Computed values

When an O atom (bonded to 1 In, 1 Ga and 1 Zn; 3.94 Å from the defect) at interstitial H (charge -1; as a hydroxyl; nearest metals Zn at 2.3 Å, Ga at 2.3 Å, In at 2.5 Å, Ga at 2.8 Å and In at 2.8 Å) in amorphous InGaZnO4 (cooled at 3 K/ps) is calculated with DFT (r2SCAN) (remark: not checked against measurements; a learned potential made the glass; it may ionize in a larger cell; metals trap two of the electrons, and in HSE06 such forms are almost never as stable as charge +1; without the cell's charged background, about 0.2 eV higher per unit of positive charge; with the core hole its sign may differ), the O 1s XPS binding energy shift (initial-state approximation) referenced to the mean of all O sites in the defect-free film is -0.30 eV and the initial-state O 1s core-level binding energy shift relative to the same atom in the defect-free structure is 0.06 eV.